Computed values

At the r²SCAN level, Sc2ZrS5 (#12) shows a density of 3.13 g/cm³ and an energy above competing phases of 21 meV/atom. According to r2SCAN+U, maricite NaNiPO4 (#62) has a density of 3.99 g/cm³ and an energy above competing phases of -2 meV/atom. At the r²SCAN level, Ca2AgO3 (Immm) shows a density of 4.78 g/cm³, an energy above competing phases of 96 meV/atom, a cohesive energy of 4.73 eV/atom and a states at Fermi level of 0.10 per eV per atom. At the r²SCAN level, Ba4CaTiNb2O12 (R3m) shows a density of 5.88 g/cm³, an energy above competing phases of 2 meV/atom and a cohesive energy of 6.38 eV/atom.